Calculations on the aqueous cleavage of the Si-O bond of SiH-O at a corner of the cage Si4O6, whose other corners bear H (a cluster model of hydrogen silsesquioxane) by OH⁻ (3 further explicit waters, etchant at 1 mol/L, associative path) with PBE0-D3(BJ)/SMD//B3LYP-D4 (remark: this method missed its lab check; the change with temperature is unreliable; rough, as its top isn't a saddle) yield a decadic logarithm of the Eyring–Polanyi rate per bond in s⁻¹ at 80 °C with etchant at 1 mol dm⁻³ of 4.6.
Calculations on Ge–Si bond scission in GeH<sub>2</sub>(SiH<sub>3</sub>)-SiH<sub>3</sub>, a molecular model of SiGe, via acidic hydrolysis with H<sub>3</sub>O⁺ in water (3 further explicit waters, etchant at 1 mol/L, direct path with no adduct) with r2SCAN-D4/SMD//B3LYP-D4 (remark: this method missed its lab check; the change with temperature is unreliable; ωB97M-V's barriers for Ge and SiGe are far above those from measured etch rates) yield a decadic logarithm of the Eyring–Polanyi rate per bond in s⁻¹ at 80 °C with etchant at 1 mol dm⁻³ of -16.8 and a decadic logarithm of the Eyring–Polanyi rate per bond in s⁻¹ at 160 °C with etchant at 1 mol dm⁻³ of -12.9.